Calculated properties

We ran HSE06 on a neutral antimony interstitial in Ga<sub>3</sub>In<sub>3</sub>P<sub>4</sub>Sb<sub>2</sub> in P1, no. 1 (pure-element reservoirs, 36-atom supercell) (remark: doubtful: it includes the strain energy of another functional's geometry) and found that its ΔE<sub>f</sub> is 2.13 eV.
We ran PBEsol on TaVO5 in Pnma and found that its calculated widest band gap in the vicinity of the Fermi level is 2.157 eV and its calculated highest occupied to lowest unoccupied eigenvalue gap is 2.157 eV.
We ran MS0 on TiHf<sub>2</sub>Se<sub>4</sub>Te<sub>2</sub> in C2/m, no. 12 and found that its density of states N(E) averaged over approximately E<sub>F</sub> ± 0.2 eV is 0.216 states/eV per atom.
We ran r2SCAN on Mg3CdPdPtCu6 in R3m and found that its density of states N(E) averaged over approximately E<sub>F</sub> ± 0.4 eV is 0.299 states/eV per atom and its mixing energy relative to Mg<sub>4</sub>PdPtCu<sub>6</sub> and Cd<sub>4</sub>PdPtCu<sub>6</sub> in the R-3m structure is 0.610 meV atom⁻¹.
When the (100) surface of RuSn2 in I4/mcm (12.7 Å film) is calculated with r2SCAN, the electron work function is 4.39 eV.
When a (11-20)-oriented PbAgLa surface in P6<sub>3</sub>mc, no. 186 (7.3 Å thick) is calculated with SOGGA, the electron work function is 3.75 eV.
We ran PBEsol+DMFT on a neutral titanium-site vacancy in Al<sub>16</sub>Ru<sub>7</sub>Ti<sub>6</sub> in Fm-3m, no. 225 (supercell size: 29 atoms) and found that its highest long-lived on-site d-electron moment in the paramagnetic (PM) phase is 0.220 Bohr magnetons and its max. d-shell μ<sub>inst</sub> is 1.647 Bohr magnetons.
When a (11-20)-oriented Ni<sub>2</sub>La<sub>2</sub>AsP surface in P-6m2, no. 187 (6.1 Å thick) is calculated with PBEsol, the CBM depth below vacuum is 3.35 eV.
When the (100) surface of YbFe2Ge2 in I4/mmm (3.9 Å film) is calculated with HISS (remark: doubtful: it includes the strain energy of another functional's geometry), the surface energy σ is 1.11 J m⁻².
We ran HSE06 on a (1 1 0)-oriented ZnCuNiRh surface in F-43m, no. 216 (10.2 Å thick) (remark: doubtful: the cells may be in different spin or electronic states, so their differences needn't come from the stated change) and found that its electron work function is 4.78 eV.
When neutral sodium on the mercury site in HgNaF<sub>3</sub> in R3c, no. 161 (supercell size: 40 atoms) is calculated with r2SCAN+D4, the calculated widest band gap in the vicinity of the Fermi level is 2.353 eV and the calculated highest occupied to lowest unoccupied eigenvalue gap is 0.000 eV.
When the (100) surface of Sc2Te3 in Fddd (8.1 Å film) is calculated with LDA, the ionization energy is 5.17 eV.
We ran BEEF-vdW on NbTa<sub>4</sub>Hf<sub>3</sub>C<sub>8</sub> in P2/m, no. 10 and found that its density of states N(E) averaged over approximately E<sub>F</sub> ± 0.4 eV is 0.279 states/eV per atom.
When a film, in (100) orientation, of NiS<sub>2</sub> (thickness of about 9 Å, with substitution of the outermost S by Te) is calculated with LDA, the electron work function is 4.49 eV.
When a (0 0 1)-oriented In<sub>5</sub>ZnRh<sub>2</sub> surface in P4<sub>2</sub>/m, no. 84 (7.1 Å thick) is calculated with r2SCAN, the electron work function is 4.22 eV.
We ran r2SCAN on a neutral antimony-site vacancy in a sheet of Al<sub>3</sub>GaN<sub>3</sub>Sb (supercell size: 32 atoms) and found that its thickness between the outermost atoms is 10.35 Å, its average outward movement of the atoms coordinating the defect site is 0.047 Å and its maximum change in position of a host atom is 0.327 Å.
When Ge substituting for Pd (site 1 of 2) in D022 NbPd3 in I4/mmm (3.7% Ge) is calculated with LDA, the density of states N(E) averaged over approximately E<sub>F</sub> ± 0.4 eV is 0.513 states/eV per atom.
When a neutral nitrogen interstitial in AlGa<sub>2</sub>In<sub>2</sub>N<sub>5</sub> in Cm, no. 8 (pure-element reservoirs, 30-atom supercell) is calculated with vdW-DF-cx (remark: doubtful: it includes the strain energy of another functional's geometry), the ΔE<sub>f</sub> is 3.64 eV.
We ran r2SCAN on a (0 0 1)-oriented Zn<sub>2</sub>Ag<sub>2</sub>Au<sub>3</sub> surface in C2/m, no. 12 (6.3 Å thick) (remark: doubtful) and found that its electron work function is 4.77 eV.
When Ag2Pt2AlGa in Pm is calculated with r2SCAN, the calculated band-gap energy is 0.00 eV.
When a (0 1 0)-oriented Zn<sub>3</sub>AuNi surface in P2<sub>1</sub>/m, no. 11 (5.5 Å thick) is calculated with HSE06 (remark: doubtful: it includes the strain energy of another functional's geometry), the surface energy σ is 1.28 J m⁻².
When a neutral nitrogen interstitial defect in PdRh<sub>2</sub>Y<sub>5</sub> in Fmmm, no. 69 (pure-element reservoirs, 32-atom supercell) is calculated with HSE06 (remark: doubtful: it includes the strain energy of another functional's geometry), the ΔE<sub>f</sub> is -2.72 eV.
We ran r2SCAN on Al<sub>7</sub>La<sub>2</sub>Mg in P-4m2, no. 115 and found that its lattice constant a is 4.385 Å and its c is 11.35 Å.
We ran SCAN on MgCa<sub>2</sub>Li<sub>4</sub>Si<sub>2</sub>N<sub>6</sub> in C2/m, no. 12 and found that its calculated widest band gap in the vicinity of the Fermi level is 3.800 eV and its calculated highest occupied to lowest unoccupied eigenvalue gap is 3.800 eV.
We ran r2SCAN on Pd<sub>6</sub>Pt<sub>3</sub>Al<sub>2</sub>Li in C2/m, no. 12 and found that its mean atomic volume is 14.5 Å3/atom.
When a fluorine-on-oxygen substitution (next to 1 Fe and 1 Mn) in FeMnSr<sub>3</sub>O<sub>7</sub> in I4mm, no. 107 (on 1 of 28 sublattice sites) is calculated with r2SCAN (remark: doubtful), the energy of substitution is -2.14 eV.
When an osmium-on-ruthenium substitution in AgRuSc<sub>4</sub> in P4/mmm, no. 123 (on 1 of 4 sublattice sites) is calculated with r2SCAN, the density of states N(E) averaged over approximately E<sub>F</sub> ± 0.4 eV is 1.077 states/eV per atom.
When a (0 0 1)-oriented Cu<sub>6</sub>Ni<sub>5</sub> surface in C2/m, no. 12 (10.7 Å thick) is calculated with PBEsol, the density of states N(E) averaged over approximately E<sub>F</sub> ± 0.2 eV is 1.236 states/eV per atom.
We ran PBEsol on a gold-on-zinc substitution in ilmenite-type TiZnO<sub>3</sub> in R-3, no. 148 (on 1 of 8 sublattice sites) and found that its total magnetization of the cell is 1 Bohr magnetons and its largest single-site spin moment (m<sub>max</sub>) is 0.434 Bohr magnetons.
When a (1 0 0)-oriented Zn<sub>4</sub>HgTe<sub>5</sub> surface in I-4m2, no. 119 (4.4 Å thick) is calculated with r2SCAN, the ionization energy is 5.32 eV.
We ran PBEsol on HfC<sub>2</sub> in Cmmm, no. 65 and found that its density of states N(E) averaged over approximately E<sub>F</sub> ± 0.4 eV is 0.176 states/eV per atom.
When a (10-10)-oriented Ni<sub>4</sub>Zr<sub>3</sub>Si<sub>2</sub> surface in P-62m, no. 189 (16.3 Å thick) is calculated with HSE06, the electron work function is 3.80 eV.